Compound, Symmetry, System, Method, Remark, Result
gaseous BH2(OSiMe3), -, name: (trimethylsiloxy)borane, binary-encounter-Bethe (BEB) theory on Hartree-Fock orbitals with an ωB97M-V threshold, this method missed its lab check, maximum of the total ionization cross section σ_ion(E) for electron collisions 15.2 Å²
P at the coincidence interface between Cu(111) and bilayer graphene, -, "one solute atom per 0.66 nm², matched at 12:13 surface cells, rotated by 16.1°, graphene strained by -1.5% and -1.5%", r2SCAN+rVV10, "the same calculation in r2SCAN missed its lab check; an idealized interface, with no sites tried inside the graphene", "Rice-Wang change in work of separation per solute atom, solute on the Cu fracture surface (negative if embrittling) -0.03 eV; Δ(2γ_int), solute on the Cu fracture surface -0.01 J/m²"
RuAl, "Pm3̄m, No. 221", "vacancy-assisted La migration, starting from La on Ru's site and a vacancy of Ru, whose lowest pair has La moved to Al's site, rich limits set by the pure elements or spontaneous vacancies, ignoring other compounds", optB86b-vdW on r2SCAN geometries, the same calculation in r2SCAN missed its lab check; an upper bound; diffusion in real samples may be far faster, "activation energy of diffusion with equilibrium vacancies, Ru-rich 3.55 eV; activation energy of diffusion with equilibrium vacancies, Al-rich 2.30 eV"
m-HfO₂, -, "vacancy–Si complex (V(O)–Si(Hf)), on the O site with 3 Hf neighbours at a mean 2.08 Å, net spin 0 μB at charge 0 and 1 μB at charge -1", DD-r2SCAN, "one vibration describes it poorly; the carrier changes its orbital on the way; from an extrapolated curve; such barriers missed their lab check, and real ones can be far lower", "classical activation energy for electron capture at charge 0, from the CC diagram 0.00 eV"